First-principles data

compound, symmetry, case, theory, remark, calculated band gap [eV], observed
ZrS2, P63mc, +3.6% uniaxial strain along [0001], DD-r²SCANH, "doubtful: the step to a band edge, which was taken from another method's bands, may not hold here", 2.07, unstrained ZrS2 (P-3m1): band gap 1.82 eV
Ca2CdZn3Se6, P3m1, -, PBEsol+D3(BJ), -, 1.13, -
ZrTiPd2Si2, P-4m2, -, Hartree-Fock, -, 4.43, -
ilmenite NiTiO3, R-3, -, HSE, not the ground state, 4.08, -
YTi2Al6, P6/mmm, -, r²SCAN+SOC, -, 0.00, -
Sr2P2O2S3, C2/m, -, DD-r²SCANH+SOC, -, 1.63, -
ZnC4H4Se4, C2, -, MGGAC, -, 2.40, -
Y3GaN, Pm-3m, +0.8% [001] uniaxial strain, r²SCAN, -, 0.00, -
YC, Cmcm, -, LDA, -, 0.00, -
BaAgIn2, R3m, -, optB88-vdW, -, 0.00, -
PdInO2, R-3m, -, HSE12, -, 0.00, -
Ga2AlAs3, C222, -, evGW@r²SCAN, -, 1.81, -